DFT results

formula	symmetry	case	functional	remark	bond distance r_Ga–O (bond with the largest elongation, ε_tensile = 12.5%) [angstrom]	bond distance r_Ga–O (bond with the largest elongation, ε_tensile = 15%) [angstrom]	bond distance r_Ga–O (bond with the largest elongation, ε_tensile = 17.5%) [angstrom]	bond distance r_Ga–O (bond with the largest elongation, ε_tensile = 20%) [angstrom]	bond distance r_Ga–O (bond with the largest elongation, ε_tensile = 21.2%) [angstrom]	bond distance r_Ga–O (bond with the largest elongation, ε_tensile = 22.5%) [angstrom]
rhombohedral gallium(III) oxide	R-3c, No. 167	corundum-type structure, in tension along [0001], other stresses relaxed	DFT-r2SCAN	past the first instability in r2SCAN	2.149	2.177	2.213	2.294	2.331	2.411